{"compound": "orthorhombic Dy₂InTe", "space_group": "Cmcm", "method": "r2SCAN+rVV10", "remark": "4f moments left out", "magnetization M [Bohr magnetons per atom]": 0.00}